Computed values

With HSE06@PBE, we obtain for Ga<sub>6</sub>AlAs<sub>6</sub>Sb (Cm) (+1.6% (001) biaxial strain) a computed band-gap energy of 0.84 eV. With BLYP, we obtain for cubic SrVO<sub>3</sub> (remark: doubtful) a net magnetic moment μ of 0.06 μB/atom. Calculations on Mg<sub>2</sub>ZrTiO<sub>6</sub> (Amm2) with DFT-PBE yield a volume per atom of 13.9 Å³ per atom. With DFT-PBEsol, we obtain for Hf<sub>2</sub>GeSiO<sub>8</sub> (I-4m2) a formation energy per atom of -3.01 eV atom⁻¹. Calculations on Ge<sub>6</sub>TeSe<sub>5</sub> (Cm) (+1.2% uniaxial strain parallel to [001]) with DFT-PBEsol yield an elastic strain energy of 0.714 meV/atom and a uniaxial stress σ (positive in tension) of 0.872 GPa. Calculations on ordered InP<sub>0.8</sub>Sb<sub>0.2</sub> (R3m) (-1% (0001) biaxial strain) with DFT-PBEsol yield a computed band-gap energy of 0.00 eV. Calculations on La<sub>2</sub>MnSnO<sub>6</sub> (C2/m) (-1% uniaxial strain parallel to [100]) with DFT-PBEsol yield a volume per atom of 13.2 Å³ per atom. Calculations on a sheet of GeSb2STe3 (+1.6% uniaxial strain along a shortest lattice vector, other dimensions held) with DFT-PBEsol (remark: doubtful) yield an EA of 4.41 eV.